Calculations on the Os_{Zr} defect in monoclinic ZrO2 (M_tot = 1 μ_B at q = +3, M_tot = 2 μ_B at q = +2) with DFT-HSE06 (remark: the host also self-traps holes; such barriers missed their lab check, and real ones can be far lower) yield a classical capture barrier from the configuration-coordinate curves (hole capture at charge +2) of 0.01 eV and a Marcus capture barrier (hole capture at charge +2) of 0.01 eV.
Calculations on interstitial C in alpha-Al2O3 (space group R-3c) (net spin 0 μB at charge +4 and 1 μB at charge +3, in a metastable form at charge +3) with DD-r2SCAN (remark: the same atoms are lower as another defect; an unsure charge correction; from an extrapolated curve; such barriers missed their lab check, and real ones can be far lower) yield a classical capture barrier from the configuration-coordinate curves (electron capture at charge +4) of 0.18 eV and a Marcus capture barrier (electron capture at charge +4) of 0.14 eV.
With DFT-HSE06, we obtain for the Ir_{i} defect in monoclinic HfO2 (space group P2_1/c) (M_tot = 1 μ_B at q = +2, M_tot = 0 μ_B at q = +1) (remark: such barriers missed their lab check, and real ones can be far lower) a classical capture barrier from the configuration-coordinate curves (electron capture at charge +2) of 1.34 eV and a Marcus capture barrier (electron capture at charge +2) of 1.55 eV.
Calculations on the Se_{N} defect in β-Si3N4 (3-fold Si-coordinated N site, mean distance 1.74 Å, total magnetic moment 0 μB for q = +1 and 1 μB for q = 0, metastable configuration for q = 0) with DFT-HSE06 (remark: one charge is never the lowest (negative U); such barriers missed their lab check, and real ones can be far lower) yield a classical capture barrier from the configuration-coordinate curves (hole capture at charge 0) of 1.38 eV.
With HISS, we obtain for the Au_{Si} defect in quartz (SiO2) (space group P3_221) (M_tot = 2 μ_B at q = +1, M_tot = 1 μ_B at q = 0) (remark: from an extrapolated curve; such barriers missed their lab check, and real ones can be far lower) a classical capture barrier from the configuration-coordinate curves (hole capture at charge 0) of 0.01 eV.
With DFT-r2SCAN, we obtain for the Mg_{Si} defect in diamond cubic Si (space group Fd-3m) (M_tot = 1 μ_B at q = -1, M_tot = 0 μ_B at q = -2) (remark: the carrier changes its orbital on the way; from an extrapolated curve; such barriers missed their lab check, and real ones can be far lower) a classical capture barrier from the configuration-coordinate curves (electron capture at charge -1) of 0.01 eV and a classical capture barrier from the configuration-coordinate curves (hole capture at charge -2) of 2.05 eV.
Calculations on the V_{O}–H_{i} complex in beta-Ga2O3 (3-fold Ga-coordinated O site, mean distance 1.91 Å, total magnetic moment 1 μB for q = +2 and 0 μB for q = +1, metastable configuration for q = +2) with HISS (remark: one charge is never the lowest (negative U); the pair isn't bound at some charges; the host also self-traps holes; such barriers missed their lab check, and real ones can be far lower) yield a classical capture barrier from the configuration-coordinate curves (hole capture at charge +1) of 0.15 eV.
With HISS, we obtain for the V_{Si}–V_{Si} complex in 4H-SiC (Si(h) and Si(k) sites, total magnetization 6 μ_B (q = -2) and 5 μ_B (q = -3), metastable structure at both q = -2 and q = -3) (remark: the same atoms are lower as another defect; the pair isn't bound at some charges; from an extrapolated curve; such barriers missed their lab check, and real ones can be far lower) a classical capture barrier from the configuration-coordinate curves (electron capture at charge -2) of 0.04 eV.
Calculations on the As_{N}–V_{Ga} complex in wurtzite GaN (space group P6_3mc) (M_tot = 1 μ_B at q = 0, M_tot = 0 μ_B at q = -1) with DFT-r2SCAN (remark: the same atoms are lower as another defect; it has rearranged away from the named sites; the carrier changes its orbital on the way; one vibration describes it poorly; a real capture probably passes through an excited state; one charge is never the lowest (negative U); from an extrapolated curve; such barriers missed their lab check, and real ones can be far lower) yield a classical capture barrier from the configuration-coordinate curves (electron capture at charge 0) of 1.05 eV, a Marcus capture barrier (electron capture at charge 0) of 0.40 eV and a Marcus capture barrier (hole capture at charge -1) of 0.01 eV.
With DD-r2SCAN, we obtain for the Sb_{Ga} defect in InGaZnO4 (space group P2/m) (cation-ordered structure, total magnetic moment 0 μB for q = +2 and 1 μB for q = +1) (remark: one charge is never the lowest (negative U); such barriers missed their lab check, and real ones can be far lower) a classical capture barrier from the configuration-coordinate curves (hole capture at charge +1) of 0.60 eV.
Calculations on N on Al's site in wurtzite AlN (space group P63mc) (net spin 1 μB at charge -3 and 0 μB at charge -4, in a metastable form at charge -3) with DD-r2SCAN (remark: an unsure charge correction; one vibration describes it poorly; such barriers missed their lab check, and real ones can be far lower) yield a classical capture barrier from the configuration-coordinate curves (electron capture at charge -3) of 0.05 eV and a Marcus capture barrier (electron capture at charge -3) of 0.04 eV.
With DFT-HSE06, we obtain for F on C's site in C (space group Fd-3m) (net spin 2 μB at charge -1 and 1 μB at charge -2) (remark: from an extrapolated curve; such barriers missed their lab check, and real ones can be far lower) a classical capture barrier from the configuration-coordinate curves (electron capture at charge -1) of 0.00 eV.